Calculated properties

| Compound | Space group | Method | Result |
|---|---|---|---|
| thortveitite-type Ca₂As₂O₇ | - | HSE06 | net magnetic moment 0.0 μB/atom |
| AgHgSeF | Pmma | an optimally tuned hybrid (PBE-based, with a spin-orbit correction) | calculated excess of the least direct gap over the band gap, by the optimally tuned hybrid 0.00 eV |